| formula | symmetry | case | theory | remark | result |
|---|---|---|---|---|---|
| BaPtSi₃ | I4mm | -4.5% biaxial strain in (001), no Poisson relaxation | rMS-RPBEl | - | average DOS within approximately ±0.2 eV of the Fermi level 0.279 states/eV per atom; ΔE vs. the undeformed cell 64.69 meV/atom; mean in-plane stress (negative in compression) -12.95 GPa |
| V₃MoC₄ | P4/mmm | - | HSE06 hybrid DFT | - | average DOS within approximately ±0.2 eV of the Fermi level 0.429 states/eV per atom |
| Zr₄TiIn₅ | P4/mmm | - | AM05 | - | average DOS within approximately ±0.2 eV of the Fermi level 0.733 states/eV per atom |
| MnFe | Pmma | - | r2SCAN meta-GGA | - | average DOS within approximately ±0.2 eV of the Fermi level 1.110 states/eV per atom; mean magnitude of the group velocity on the Fermi surface 3.183 10⁵ m/s |
| Ru₂PtAl₃ | Cmmm | - | HISS | doubtful: the average over energy may be far from the value at the Fermi level itself, and can even change the other way | average DOS within approximately ±0.2 eV of the Fermi level 0.164 states/eV per atom |
| Ca₄AgGeN₂ | Amm2 | - | DFT (PBEsol) | - | average DOS within approximately ±0.2 eV of the Fermi level 0.208 states/eV per atom |
| VMnIrRh | Pmmm | +4.5% biaxial strain in (001), no Poisson relaxation | r2SCAN meta-GGA | doubtful | average DOS within approximately ±0.2 eV of the Fermi level 1.058 states/eV per atom; mean magnitude of the group velocity on the Fermi surface 3.210 10⁵ m/s; degree of spin polarisation around EF -13.93 %; largest single-site spin moment (m_max) 3.774 Bohr magnetons; orbital magnetic moment μL of the most magnetic species 0.020 Bohr magnetons; ΔE vs. the undeformed cell 71.06 meV/atom |
| Sc3FeGa3Ge2 | P-62m | +2% biaxial strain in the (10-10) plane, other dimensions held | r2SCAN meta-GGA | - | average DOS within approximately ±0.2 eV of the Fermi level 0.238 states/eV per atom; ΔE vs. the undeformed cell 10.05 meV/atom; mean in-plane stress (negative in compression) 4.612 GPa |